Computed values

Calculations on Ca-doped GaAs (F-43m, 6.25% of Ga sites substituted, 1.4×10²¹ cm⁻³) (periodic neutral impurities, r2SCAN lattice of the undoped host, spin-orbit coupling neglected) with TASK on r²SCAN geometries (remark: not checked against measurements) yield a Fermi-surface spectral weight of the unfolded band of 61 %, a Ca character of the band at the Fermi surface of 5.1 % and a projected weight of the undoped band on the atom to be replaced, at the Fermi surface of 1.7 %. Calculations on AlAs (F-43m) with Cd on 3.12% of the Al sites (6.8×10²⁰ cm⁻³) (periodic array of neutral dopants, at the undoped r2SCAN lattice, no spin-orbit coupling) with TASK on r²SCAN geometries (remark: not checked against measurements) yield a Fermi-surface spectral weight of the unfolded band of 65 %, a Cd character of the band at the Fermi surface of 7.0 % and a projected weight of the undoped band on the atom to be replaced, at the Fermi surface of 0.5 %. Calculations on F-43m CdTe containing 9.0×10²⁰ cm⁻³ of Cl_Te defects (6.25% of Te sites) (neutral dopants in a periodic supercell, lattice constants fixed at the undoped r2SCAN+rVV10 values, without SOC) with HSE06 on r²SCAN geometries (remark: not checked against measurements) yield a Fermi-surface spectral weight of the unfolded band of 62 %, a Cl character of the band at the Fermi surface of 4.6 % and a projected weight of the undoped band on the atom to be replaced, at the Fermi surface of 2.9 %. Calculations on Mg-doped BAs (F-43m, 6.25% of B sites substituted, 2.3×10²¹ cm⁻³) (periodic neutral impurities, r2SCAN lattice of the undoped host, spin-orbit coupling neglected) with TASK on r²SCAN geometries (remark: not checked against measurements) yield a Fermi-surface spectral weight of the unfolded band of 58 %, a Mg character of the band at the Fermi surface of 3.0 % and a projected weight of the undoped band on the atom to be replaced, at the Fermi surface of 2.6 %.